Calculated properties

| crystal | system | functional | remark | isotropic ¹⁷O hyperfine coupling [MHz] | principal ¹⁷O hyperfine value (smallest in size) [MHz] | principal ¹⁷O hyperfine value (middle in size) [MHz] | principal ¹⁷O hyperfine value (largest in size) [MHz] |
|---|---|---|---|---|---|---|---|
| low-density non-crystalline InGaZnO$_{4}$ (mass density 5.53 g/cm³) | O atom (neighbours Zn at 1.87 Å (which has 4 O), In at 2.05 Å (4 O), In at 2.10 Å (3 O); 2.97 Å from the defect) at an O vacancy holding one H (charge 0; as H on metal; the missing O was bonded to 1 In, 1 Ga and 2 Zn; nearest metals Ga at 1.9 Å, Zn at 2.0 Å, In at 2.2 Å, Zn at 2.7 Å and Ga at 3.5 Å) | DFT-r2SCAN | not checked against measurements; a learned potential made the glass; it may ionize in a larger cell; this form is never the stable one in HSE06 | -60.4 | -50.7 | -51.1 | -79.5 |